{"compound": "triclinic Hf2ZrSe4 (hafnium zirconium selenide)", "space_group": "P1", "method": "TM", "remark": "doubtful: it includes the strain energy of another functional's geometry", "mixing enthalpy with respect to C2/m Zr3Se4 and C2/m Hf3Se4 [meV/atom]": -5.723}